Computed values

Formula, Symmetry, System, Theory, Remark, Result
cubic double perovskite Ba2ScTaO6, -, "V(O)×, O-rich", r2SCAN, -, defect formation enthalpy ΔH_f 6.98 eV
monoclinic MgH4C4O6(110) surface, C2/c, H termination above O, r2SCAN, -, theoretical surface bandgap E_g 0.00 eV
BaAgTeF, P4/nmm, "Dy on Ag's site, in the growth that favours it most", r2SCAN+rVV10 with HSE06 band edges, -, "formation energy (charge -4, Fermi level at VBM) 14.97 eV"
orthorhombic Cd4SeS3, Pmn21, "Se(Cd), site 4b at 0.24 0.66 0.98", r2SCAN+rVV10 with HSE06 band edges, further charges may be stable, (2+/+) defect level above the top of the valence band 0.30 eV; (2+/+) defect level below the bottom of the conduction band 1.75 eV; (+/0) defect level above the top of the valence band 0.68 eV; (+/0) defect level below the bottom of the conduction band 1.37 eV; (0/2-) defect level above the top of the valence band 1.81 eV; (0/2-) defect level below the bottom of the conduction band 0.23 eV
Cu2HgSnTe4, I-42m, "Sn vacancy, in the growth that favours it most", r2SCAN+rVV10 with HSE06 band edges, further charges may be stable, "formation energy (charge -4, Fermi level at VBM) 4.23 eV"
orthorhombic bismuth sulfide(101) surface, -, "S termination above S, from the bulk band edges", r2SCAN+rVV10, -, ionization potential (IP) 6.32 eV
cubic iridium germanide Ir3Ge7, Im-3m, dilute As dopant, r2SCAN, it replaces Ge, heat of solution ΔH_sol at the solubility limit 0.88 eV; misfit volume ΔV 3.0 Å³ per solute atom
matlockite-type neodymium oxychloride, -, V(O), r2SCAN with HSE06 band edges, further charges may be stable; 4f levels left out, (2+/+) defect level above the top of the valence band 3.20 eV; (2+/+) defect level below the bottom of the conduction band 2.87 eV; (+/0) defect level above the top of the valence band 4.20 eV; (+/0) defect level below the bottom of the conduction band 1.87 eV
triclinic magnesium vanadium nitride Mg4VN4(001) surface, P-1, "half a layer of Mg termination above N, from the bulk band edges", HSE06, -, ionization potential (IP) 4.12 eV
monoclinic HfZrO4 (HZO), Pc, "Si(Hf)-Al(Zr), an ordered alloy", HSE06, some electrons of Al_Zr–Si_Hf(-3) may be the host's own; some electrons of Si_Hf(-2) may be the host's own, "E_bind for n-type limit, E_F = E_c (positive = bound) -0.05 eV"
barylite-1O (BaBe2Si2O7), -, V(Be), HSE06, further charges may be stable, (3+/2+) defect level above the top of the valence band 0.09 eV; (3+/2+) defect level below the bottom of the conduction band 7.55 eV; (2+/0) defect level above the top of the valence band 1.09 eV; (2+/0) defect level below the bottom of the conduction band 6.55 eV; (0/2-) defect level above the top of the valence band 2.21 eV; (0/2-) defect level below the bottom of the conduction band 5.43 eV
AgAlO2, P63/mmc, self-trapped hole, r2SCAN, no self-trapped carrier was found, energy gain upon self-trapping 0.00 eV